First-principles data

Compound & Symmetry & Case & Method & Remark & Result \\
\hline
TiVN & P4/nmm & - & SOGGA & - & electronic density of states near the Fermi level (within about 0.2 eV) 0.466 states/eV per atom \\
hexagonal TiCu2Ga & P6_3/mmc, hexagonal & - & r²SCAN+SOC & - & electronic density of states near the Fermi level (within about 0.2 eV) 0.454 states/eV per atom \\
hexagonal Mg3Sc3Pt2 & P-62m, hexagonal & - & r²SCAN+rVV10 & doubtful & electronic density of states near the Fermi level (within about 0.2 eV) 0.672 states/eV per atom \\
rhombohedral LaNiAl4Ge2 & R-3m, rhombohedral & (0001) in-plane biaxial strain of -2% & HISS+SOC & - & electronic density of states near the Fermi level (within about 0.2 eV) 0.155 states/eV per atom; ΔE vs. the undeformed cell 11.19 meV per atom; mean in-plane stress σ_∥ (positive = tensile) -4.702 GPa \\
rhombohedral SrCaPt3Zn & R3m, rhombohedral & - & LDA (VWN) & - & electronic density of states near the Fermi level (within about 0.2 eV) 0.297 states/eV per atom \\
cubic Mo3Sn & Pm-3n, cubic & lattice fixed to that of Mo3Al & r²SCAN+rVV10 & - & electronic density of states near the Fermi level (within about 0.2 eV) 0.516 states/eV per atom \\
cubic Gd3ScS & Pm-3m, cubic & - & PBEsol & - & electronic density of states near the Fermi level (within about 0.2 eV) 1.716 states/eV per atom; spin polarization around the Fermi energy -28.13 %; Hill-averaged shear modulus G_H 30.50 GPa; Hill-averaged Young's modulus 77.45 GPa; elastic stiffness coefficient c11 125.3 GPa; elastic stiffness coefficient c12 21.43 GPa \\
tetragonal Pt2AuIn & P4/mmm, tetragonal & - & r2SCAN & - & electronic density of states near the Fermi level (within about 0.2 eV) 0.175 states/eV per atom; average v_F 5.494 10⁵ m/s \\
tetragonal Sc2SbSe & P4/mmm, tetragonal & - & LDA & - & electronic density of states near the Fermi level (within about 0.2 eV) 0.441 states/eV per atom; average v_F 5.629 10⁵ m/s; Hill-averaged shear modulus G_H 49.08 GPa; Hill-averaged Young's modulus 123.5 GPa; elastic stiffness coefficient c11 144.8 GPa; elastic stiffness coefficient c12 86.33 GPa \\
LaCoSi & I41md & on the lattice of LaPdSi & rev-vdW-DF2 & - & electronic density of states near the Fermi level (within about 0.2 eV) 1.184 states/eV per atom \\
ZrTaIr2 & Pm & - & r²SCAN+SOC & - & electronic density of states near the Fermi level (within about 0.2 eV) 0.549 states/eV per atom; average v_F 3.963 10⁵ m/s \\
monoclinic Au2AgNiIn2 & C2, monoclinic & (010) in-plane biaxial strain of +1% & r2SCAN & - & electronic density of states near the Fermi level (within about 0.2 eV) 0.405 states/eV per atom; ΔE vs. the undeformed cell 1.216 meV per atom; mean in-plane stress σ_∥ (positive = tensile) 1.000 GPa \\